First-principles data

Stillinger-Weber (force field) gives Cd3ZnSe3Te (space group Cm) (+0.75% uniaxial strain parallel to [100]) (remark: without LO-TO splitting) a highest Γ-point phonon frequency of 297 cm-1.